DFT results

slab model of the orthorhombic Pca21 HfO2 (101) surface (free-standing, 8 cation layers), spontaneous polarization along c, positive termination gains 2 F⁻ and negative termination has 2 O swapped for F, both per 36 Å² by HSE06 on r2SCAN+rVV10 geometries (remark: not checked against measurements; the bare film is only metastable; it may have no barrier to the lower form; only metastable) → shift in bulk-based ionization potential from the bare-slab value (averaged over both surfaces) 0.89 eV
(101) surface of α-cristobalite SiO2 with 4.9 Q³ silanols/nm², band of the symmetric C-H stretch of CH3 bonded to Si (3 modes per cell) at the reacting site before the step O-SiMe3* + ZrCl4 → O-ZrCl3* + SiMe3Cl (earlier: SiMe3(NMe2) binds at O-H and loses NMe2 as HNMe2), cell area 1.6 nm² by rev-vdW-DF2 (remark: not checked against measurements) → integrated IR absorption intensity per cell, polarised along the surface normal 2.5 km/mol